monoclinic GaSb(PO$_4$)$_2$ (space group C2, monoclinic) | r²SCAN | net magnetization: 0.00 μB per atom